Simulation summary

We ran HISS on Ge dangling bond with two Ge and one O back bonds near the Ge(001)/GeO2 interface (0.9 Å into the Ge from interface 1, total charge 0, reaction: among the atoms of Ge-H + HCl, a step that breaks Ge-H and O-H and forms Ge-Cl and H-H) (remark: one path at one site in one model; a more direct path may be much lower; not checked against measurements) and found that its energy of the transition state relative to the neutral passivated site alone and HCl in the gas is 1.96 eV.
We ran HSE06 on Si dangling bond with two Si and one O back bonds near the Si(001)/SiO2 interface (1.2 Å into the Si from interface 1, total charge 0, reaction: Si-H + HCl → Si-Cl + H2) (remark: one path at one site in one model; not checked against measurements) and found that its energy of the transition state relative to the neutral passivated site alone and HCl in the gas is 1.65 eV, its energy of the final state relative to the neutral passivated site alone and HCl in the gas is -0.61 eV and its reaction energy from separated reactants to separated products is -0.62 eV.